{"formula": "Sr2P2Se6", "sg": "P21/c, #14", "xc": "r²SCAN", "computed smallest direct band-gap energy E_g,dir [eV]": 2.60}
{"formula": "Y12Si5S28", "sg": "P3, #143", "xc": "r²SCAN", "volume [Å³/atom]": 21.2}
{"formula": "rocksalt TaC(100)", "sg": "Fm-3m, #225", "xc": "r²SCAN", "remark": "on (100), N next to Ta, H to C and Ta", "activation barrier E_a for NH3(ads) dissociation calculated with the r2SCAN functional [eV]": 1.21, "r2SCAN E_act for surface dissociation of NH3 (gas-phase initial state) [eV]": 0.33, "E_TS(NH3 dissociation, r²SCAN) [eV]": 0.327}
{"formula": "Ga2SrSb2O7", "sg": "R32, #155", "xc": "r2SCAN+rVV10", "magnetic moment per atom [μB/atom]": 0.00}
{"formula": "Ga5Sr6N(10-14)", "sg": "R-3c, #167", "xc": "r²SCAN", "remark": "on (10−14), with the saddle 0.20 eV below the gas", "r2SCAN E_act for surface dissociation of NH3 (gas-phase initial state) [eV]": 0.00}
{"formula": "HgMgLi4(111)", "sg": "P21/m, #11", "xc": "r²SCAN", "vacuum work function [eV]": 3.02}
{"formula": "S2O5F2(110)", "sg": "P-421c, #114", "xc": "r2SCAN+rVV10", "ionization potential [eV]": 9.42}
{"formula": "Ga4Sb3As", "sg": "I-42m", "xc": "r2SCAN with spin-orbit coupling", "linear spin-splitting coefficient at the conduction band minimum (r2SCAN) [eV Å]": 0.01, "r2SCAN Rashba fraction of the CBM spin texture [%]": 0.00, "ΔE_valley (VBM, r2SCAN) [meV]": 0.000}
{"formula": "Sc2V2O7", "sg": "Fd-3m", "xc": "r2SCAN+U", "maximum local magnetic moment [μB]": 0.82, "net magnetization [T]": 0.20, "energy change from FM to the most stable non-FM ordering [meV per magnetic atom]": 5}
{"formula": "Ti2Mn4Al3", "sg": "I4/mmm", "xc": "r²SCAN", "crystal density [g/cc]": 4.97, "energy above the lowest-energy combination of other phases [meV/atom]": 79, "cohesive energy [eV atom⁻¹]": 3.93, "D(E_F) [per eV per atom]": 0.51}
{"formula": "BeGa2GeN4", "sg": "I-42m", "case": "(110) surface", "xc": "r²SCAN", "specific surface energy [J m⁻²]": 2.13}
{"formula": "CdSbP", "sg": "I212121, #24", "xc": "QSGW", "QSGW direct band gap [eV]": 1.66}
{"formula": "PtCdSi", "sg": "Pnma", "xc": "r²SCAN", "volume [Å³/atom]": 17.0}
{"formula": "AlLaCaO4", "sg": "C2/m, #12", "xc": "HSE06", "volume [Å³/atom]": 12.1}
{"formula": "Ni7GeAs2", "sg": "I4/mmm", "xc": "r²SCAN", "magnetic moment per atom [μB/atom]": 0.00}
{"formula": "Pt7Ca8CF48", "sg": "R-3, #148", "xc": "r2SCAN0", "computed band gap [eV]": 6.07}
{"formula": "Cd7PbRb24I40", "sg": "I-4m2, #119", "xc": "HSEsol", "computed E_g^SOC [eV]": 3.01, "crystal density [g/cc]": 4.27, "energy above the lowest-energy combination of other phases [meV/atom]": 28}
{"formula": "Ti2InN", "sg": "P63/mmc", "case": "(20-21) surface", "xc": "LDA", "specific surface energy [J m⁻²]": 1.93}
{"formula": "Sc3AsTe2", "sg": "R-3m", "case": "(01-12) surface", "xc": "r²SCAN", "non-dissociative H2 adsorption energy with the r2SCAN functional [eV]": -0.19}
{"formula": "Cu15Ni", "sg": "P-6m2, #187", "xc": "r²SCAN", "crystal density [g/cc]": 9.23, "energy above the lowest-energy combination of other phases [meV/atom]": 16, "cohesive energy [eV atom⁻¹]": 3.93, "D(E_F) [per eV per atom]": 0.37}
{"formula": "Al2GaN3", "sg": "Cmc21, #36", "xc": "derived from HSE06, and from the study of doping limits (r2SCAN, against HSE06's band edges)", "separation of the n-type and p-type Fermi-level pinning energies [eV]": 4.59}
{"formula": "La2Ir2Si", "sg": "C2/c", "case": "(100) surface", "xc": "LDA", "specific surface energy [J m⁻²]": 1.32}
{"formula": "V2Ti4Ge5", "sg": "Ibam, #72", "xc": "r²SCAN", "shear modulus of elasticity [GPa]": 107, "E [GPa]": 261}
{"formula": "Ge5Te4S(141)", "sg": "Imm2, #44", "xc": "r2SCAN+rVV10", "specific surface energy [J m⁻²]": 0.38}
{"formula": "CaAu4Cd2", "sg": "I4/mmm", "case": "(110) surface", "xc": "the study of adsorption in HSE06 (starting from r2SCAN's structures)", "E_ads of OH (HSE06) [eV]": 0.00, "hybrid-DFT (HSE06) adsorption energy for *O [eV]": 1.47, "difference in adsorption energy (O minus OH) at the HSE06 level [eV]": 1.47}
{"formula": "SnCu2La2(211)", "sg": "P4/mbm, #127", "xc": "r²SCAN", "vacuum work function [eV]": 3.25}
{"formula": "Ca3V2O7", "sg": "Cmc21", "case": "(100) surface", "xc": "HSE06, as a correction to r2SCAN", "E_vac − E_C (HSE06) [eV]": 1.78, "IP (HSE06) [eV]": 3.97}
{"formula": "Mn2Li2O3", "sg": "R-3m, #166", "xc": "r2SCAN+U", "B_0 [GPa]": 128}
{"formula": "collinsite (Ca2Mg(PO4)2·2H2O)", "xc": "r²SCAN", "computed band gap [eV]": 6.35}
{"formula": "W2B(001)", "sg": "I4/mcm, #140", "xc": "RPBE", "E_ads(O) from RPBE [eV]": -1.71, "E_ads(N) from RPBE [eV]": -1.78, "difference in energy of adsorption (N minus O) at the GGA-RPBE level [eV]": -0.071}
{"formula": "WScB4", "sg": "Immm, #71", "xc": "r²SCAN", "crystal density [g/cc]": 8.31, "energy above the lowest-energy combination of other phases [meV/atom]": 58, "cohesive energy [eV atom⁻¹]": 6.80, "D(E_F) [per eV per atom]": 0.27}
{"formula": "RuCaSi2(001)", "sg": "P21/m, #11", "xc": "the study of adsorption in HSE06 (starting from r2SCAN's structures)", "hybrid-DFT (HSE06) adsorption energy for *H [eV]": -0.24, "hybrid-DFT (HSE06) adsorption energy for *N [eV]": -0.89, "ΔΔE_ads(H − N) from HSE06 hybrid DFT [eV]": 0.65}